mBEEF predicts that a neutral molybdenum-site vacancy (next to 12 Fe and 4 Mo) in trigonal Fe8Mo3Ru [P3m1, #156] (vs. pure elements, 36 atoms/cell) (remark: doubtful: it includes the strain energy of another functional's geometry) has an energy of formation of 2.64 eV. r²SCAN predicts that a neutral Mg interstitial in Mg2RhBiO6 [R3] (40-atom cell, from the pure elements) (remark: doubtful) has an energy of formation of -3.10 eV. PET-OMat-S (machine-learned potential) gives a neutral scandium-site vacancy (next to 1 Al, 7 Mg and 6 Sc) in orthorhombic AlMg5Sc6 [Cmmm, #65] (vs. pure elements, 36 atoms/cell) an energy of formation of 1.26 eV. PBEsol predicts that a neutral oxygen-site vacancy (site 3 of 3) in orthorhombic sodium tantalum oxide [Cmcm, #63] (vs. pure elements, 40 atoms/cell) has an energy of formation of 6.15 eV. r2SCAN+rVV10 predicts that a neutral oxygen interstitial defect in tetragonal AgIrRu6 [P4/mmm, #123] (vs. pure elements, 32 atoms/cell) has an energy of formation of -0.20 eV. MACE-MPA-0 (machine-learned potential) predicts that a neutral tungsten-site vacancy (next to 1 Ge and 9 Si) in orthorhombic Ge2Si8VW4 [Fmm2, #42] (vs. pure elements, 45 atoms/cell) has an energy of formation of 2.75 eV. MS0 predicts that a neutral platinum-site vacancy in tetragonal InPPt4 [P4/mmm, #123] (vs. pure elements, 24 atoms/cell) (remark: doubtful: it includes the strain energy of another functional's geometry) has an energy of formation of 1.41 eV. MS-PBEl gives a neutral aluminum-site vacancy (site 1 of 2) in rhombohedral Al2Hf3O12Sr3 [R3, #146] (vs. pure elements, 40 atoms/cell) (remark: doubtful: it includes the strain energy of another functional's geometry) an energy of formation of 10.75 eV. PET-OMAD-S (machine-learned potential) gives a neutral Ti vacancy (site 4 of 4) in Ti3Te5 [P-1] (32-atom cell, Te-rich) an energy of formation of 0.42 eV. r²SCAN predicts that a neutral tellurium-site vacancy in hexagonal Ni2TeY2 [P-6m2, #187] (vs. pure elements, 35 atoms/cell) has an energy of formation of 3.40 eV. PBEsol gives a neutral N interstitial in Fe4CoPd2Ni [P4/mmm] (32-atom cell, from the pure elements) an energy of formation of -0.91 eV. r²SCAN predicts that the neutral francium self-interstitial in cubic F6Fr2W [Fm-3m, #225] (vs. pure elements, 36 atoms/cell) has an energy of formation of 0.16 eV. PET-OMat-S (machine-learned potential) predicts that a neutral copper-on-germanium antisite defect in monoclinic Cu2GeSTe2 [Cm, #8] (vs. pure elements, 30 atoms/cell) has an energy of formation of 0.32 eV. MS-PBEl gives a neutral strontium-on-calcium antisite defect (3-fold site) in triclinic Ca3Sr2Zn2 [P-1, #2] (vs. pure elements, 35 atoms/cell) (remark: doubtful: it includes the strain energy of another functional's geometry) an energy of formation of 0.18 eV. r²SCAN gives a neutral aluminum-site vacancy (site 2 of 2) in monoclinic Al3C3Hf4Ti2 [C2/c, #15] (vs. pure elements, 24 atoms/cell) an energy of formation of 2.88 eV. SevenNet-l3i5 (machine-learned potential) predicts that a neutral Ru vacancy in TaRuGe [P-6m2] (36-atom cell, from the pure elements) has an energy of formation of 1.21 eV. PBEsol gives a neutral zinc-site vacancy in hexagonal AuZn4Zr [P6/mmm, #191] (vs. pure elements, 36 atoms/cell) an energy of formation of 0.53 eV. r2SCAN+rVV10 gives a neutral iridium-site vacancy in tetragonal Al3FeIr4 [P4/mmm, #123] (vs. pure elements, 32 atoms/cell) an energy of formation of 1.16 eV. LDA gives a neutral boron-site vacancy (site 2 of 3) in trigonal B3InN4 [P3m1, #156] (vs. pure elements, 32 atoms/cell) (remark: doubtful: it includes the strain energy of another functional's geometry) an energy of formation of 6.30 eV. r²SCAN predicts that a neutral Au vacancy in Ag2AuSn [P4/mmm] (32-atom cell, from the pure elements) has an energy of formation of 0.58 eV. r2SCAN+SOC gives a neutral niobium-on-gallium antisite defect in tetragonal GaNbZn2 [P4/mmm, #123] (vs. pure elements, 32 atoms/cell) an energy of formation of 1.75 eV. PBEsol predicts that a neutral tantalum-on-copper antisite defect in tetragonal Cu2Ge4TaTi [P4mm, #99] (vs. pure elements, 32 atoms/cell) has an energy of formation of 1.53 eV. r²SCAN predicts that a neutral scandium-on-aluminum antisite defect (site 2 of 2) in monoclinic Al2GaN6Sc3 [Pm, #6] (vs. pure elements, 24 atoms/cell) has an energy of formation of -1.55 eV. LDA gives a neutral vanadium-on-silicon antisite defect in tetragonal vanadium disilicide [I4/mmm, #139] (27-atom simulation cell, V-rich chemical potentials) (remark: doubtful: it includes the strain energy of another functional's geometry) an energy of formation of 0.40 eV. r²SCAN predicts that a neutral niobium-site vacancy in tetragonal Mo5NbW4 [P4/mmm, #123] (vs. pure elements, 40 atoms/cell) has an energy of formation of 4.48 eV. HSE06+D3(BJ) predicts that a neutral iodine-on-bromine antisite defect (site 2 of 3) in orthorhombic Br5IZr2 [Amm2, #38] (vs. pure elements, 32 atoms/cell) (remark: doubtful: it includes the strain energy of another functional's geometry) has an energy of formation of 0.44 eV. MACE-MPA-0 (machine-learned potential) predicts that a neutral titanium-on-cobalt antisite defect in tetragonal CoTi2 [I4/mcm, #140] (24-atom simulation cell, Co-rich chemical potentials) has an energy of formation of 2.25 eV. vdW-DF3-opt1 predicts that a neutral germanium-site vacancy (next to 1 Si and 3 Sn) in monoclinic Ge2Si7Sn5 [Cm, #8] (vs. pure elements, 42 atoms/cell) (remark: doubtful) has an energy of formation of 1.19 eV. r²SCAN predicts that a neutral Hf-on-Pt antisite in Hf5Pt3 [P63/mcm] (32-atom cell, Pt-rich) has an energy of formation of 5.15 eV. PET-MAD-S 1.6 (machine-learned potential) predicts that a neutral Mg-on-La antisite in MgLa2YO [P4/mmm] (30-atom cell, from the pure elements) has an energy of formation of 0.81 eV. r²SCAN gives a neutral Sn vacancy in Mg4AlSn [P4/mmm] (24-atom cell, from the pure elements) an energy of formation of 1.98 eV. r²SCAN gives a neutral Te vacancy in MgCd2S2Te [P3m1] (24-atom cell, from the pure elements) an energy of formation of 2.04 eV.